Simulation summary

Within r2SCAN meta-GGA, a Ga atom (bonded to 4 O; 2.91 Å from the defect) at interstitial H (charge -1; as H on metal; nearest metals Zn at 1.7 Å, In at 1.8 Å, Zn at 2.8 Å, In at 2.8 Å and Ga at 2.9 Å) in am-InGaZnO4 (remark: not checked against measurements; a learned potential made the glass; usually not the lowest form at this charge; without the cell's charged background, about 0.2 eV higher per unit of positive charge; with the core hole its sign may differ) is found to have an initial-state Ga 1s binding-energy shift (relative to its element's mean in the defect-free film) of 0.04 eV and an initial-state Ga 1s binding-energy shift (relative to the same atom without the defect) of -0.09 eV.